formula, space group, method, plasma frequency [eV], rms Fermi velocity [×10⁵ m/s], resistivity times mean free path [×10⁻¹⁶ Ω m²], lowest plasma frequency [eV], highest plasma frequency [eV], resistivity times mean free path along best axis [×10⁻¹⁶ Ω m²]
Sc5Ni2Pd, I4/mcm, r2SCAN meta-GGA, 1.84, 1.70, 28.0, 1.83, 1.85, 26.7
SrRu2Ge2B, P4/mmm, r2SCAN meta-GGA, 3.67, 4.84, 19.3, 3.60, 3.80, 18.4
La4Si4I3, C2/m, r2SCAN+rVV10, 1.58, 3.31, 79.3, 0.33, 2.48, 37.2
LaCuAgSn2, I-4m2, r2SCAN meta-GGA, 4.27, 7.58, 21.2, 4.10, 4.36, 19.9
Sc2Ru3Cu, R-3m, r2SCAN meta-GGA, 4.05, 3.25, 11.2, 3.27, 4.39, 9.67
Cr3AlB4, Pmmm, r2SCAN meta-GGA, 1.28, 1.74, 57.1, 0.37, 1.56, 39.3
LaZn2Ga5, Immm, r2SCAN meta-GGA, 5.50, 8.75, 15.1, 4.08, 6.45, 11.0
Ti5CrFe4, P4/mmm, r2SCAN meta-GGA, 3.53, 3.77, 17.5, 2.79, 3.84, 14.2
Zr3Mn3Ge2Si, P-62m, r2SCAN meta-GGA, 2.06, 2.57, 34.3, 1.55, 2.83, 19.5
Ca5ScAu6, Cmmm, r2SCAN meta-GGA, 5.23, 6.11, 11.7, 4.81, 5.53, 10.4
LaMgGa2Al2, P-3m1, r2SCAN meta-GGA, 4.63, 7.40, 18.4, 2.25, 5.45, 13.7
Ho2Zn17, R-3m, r2SCAN meta-GGA, 4.33, 7.42, 20.3, 4.28, 4.44, 19.8
SrPd3Bi3, P6_3/m, r2SCAN+rVV10, 3.05, 4.04, 22.7, 2.54, 3.88, 14.9
La3YMg, C2/m, r2SCAN meta-GGA, 2.29, 2.52, 25.5, 1.92, 2.61, 19.3
Sr3ZnIn3, C2/m, r2SCAN meta-GGA, 2.74, 3.52, 25.8, 1.75, 3.93, 13.4
ScIr2Ga4, R-3m, r2SCAN meta-GGA, 5.73, 6.94, 10.9, 3.90, 6.46, 8.76